Computed values

* Ge<sub>2</sub>BiGaTe<sub>5</sub> (Cm, monoclinic), at the lattice parameters of Ge<sub>2</sub>BiSbTe<sub>5</sub>: r²SCAN mean NN distance 2.733 Å, average distance from the Ga site to its 6 nearest neighbors 3.027 Å
* TaCu<sub>3</sub>Se<sub>4</sub> (P-43m, cubic), at the lattice parameters of Cu<sub>3</sub>AsSe<sub>4</sub>: r²SCAN mean NN distance 2.402 Å, average distance from the Ta site to its 4 nearest neighbors 2.430 Å